DFT-PBE predicts that Gd3V2B10 in P6/mmm has a magnetic moment of 0.00 μB per atom.

DFT-r2SCAN predicts that Gd2Th5O13 in P1, No. 1 has an average volume per atom of 15.2 Å3/atom.

DFT-PBE predicts that BaRh4O8 in I4/m, No. 87 has a calculated electronic band gap of 0.00 eV.

r2SCAN+rVV10 gives AlSbO3 in Pcca, No. 54 a magnetic moment of 0.00 μB per atom.

DFT-r2SCAN gives CaLuMnGe2 in Cmcm a largest site-resolved magnetic moment of 3.80 Bohr magnetons, a μ0M of 0.00 T, an abs(P(EF)) of 0.0 % and an energy of the lowest non-ferromagnetic order relative to the ferromagnetic state of -330 meV per magnetic atom.

DFT-r2SCAN predicts that CuCr2VO6 in R3, No. 146 has a ρ_calc of 5.38 g/cm³ and a cohesion energy of 5.39 eV atom⁻¹.

DFT-r2SCAN gives Cu2TcO4Cl3 in P21 a ρ_calc of 3.38 g/cm³, a signed distance to the hull of all other phases (positive above) of 38 meV/atom and a cohesion energy of 3.96 eV atom⁻¹.

DFT-HSE06 predicts that NaH2(BH4) in Fdd2 has a calculated minimum direct band gap of 7.83 eV, a ρ_calc of 0.76 g/cm³ and a signed distance to the hull of all other phases (positive above) of 36 meV/atom.

DFT-r2SCAN gives β-CuSCN in P63mc, No. 186 a bulk modulus of 53 GPa.

r2SCAN+U predicts that CrHF2 in C2/c, No. 15 has a ρ_calc of 3.43 g/cm³ and a signed distance to the hull of all other phases (positive above) of 95 meV/atom.

DFT-r2SCAN predicts that Cs2TeBr2F4 in I4/mmm, No. 139 has a ρ_calc of 3.66 g/cm³, a signed distance to the hull of all other phases (positive above) of 71 meV/atom and a cohesion energy of 3.24 eV atom⁻¹.

DFT-r2SCAN predicts that LiSrGaAs2 in I-4m2, No. 119 has a ΔEf of -0.91 eV atom⁻¹.

PBE+U, of the electrons alone, at long wavelengths predicts that α-Sr2CrO4 in I4/mmm has a real part of the refractive index of 2.449 and a refractive index anisotropy (Δn) of 0.162.

DFT-PBE predicts that Li3Ca4Zn5 in P-6m2, No. 187 has a ρ_calc of 3.19 g/cm³, a signed distance to the hull of all other phases (positive above) of 16 meV/atom, a cohesion energy of 1.69 eV atom⁻¹ and a N(EF) of 0.63 per eV per atom.

DFT-r2SCAN predicts that LaMg2Cu in Cmcm, No. 63 has an average volume per atom of 23.4 Å3/atom.

DFT-r2SCAN gives LaHg2F7 in Immm, No. 71 a ΔEf of -2.66 eV atom⁻¹.

DFT-r2SCAN gives Cs13Ag5F19 in P-1 a ρ_calc of 4.90 g/cm³, a signed distance to the hull of all other phases (positive above) of 48 meV/atom and a cohesion energy of 3.43 eV atom⁻¹.

r2SCAN+U+rVV10 gives CrVTeBr3 in Pm, No. 6 a calculated electronic band gap of 0.00 eV.

DFT-r2SCAN gives VCoNi2 in Cmcm a largest site-resolved magnetic moment of 1.36 Bohr magnetons, a μ0M of 0.00 T and an abs(P(EF)) of 0.0 %.

DFT-PBE gives NbFeAs in F-43m, No. 216 a magnetic moment of 0.00 μB per atom.

r2SCAN+U predicts that HgMnO3 in Pnma has an average volume per atom of 10.7 Å3/atom.

r2SCAN+U+rVV10 predicts that LiMnRuCl6 in C2, No. 5 (remark: the magnetic order is undecided) has a largest site-resolved magnetic moment of 4.47 Bohr magnetons and a μ0M of 0.00 T.

r2SCAN+U+rVV10 gives AgFeBr4 in P-42c, No. 112 a largest site-resolved magnetic moment of 3.88 Bohr magnetons, a μ0M of 0.00 T and an energy of the lowest non-ferromagnetic order relative to the ferromagnetic state of -8 meV per magnetic atom.

DFT-r2SCAN predicts that ReMn6Ir6 in Immm, No. 71 has a ΔEf of -0.40 eV atom⁻¹.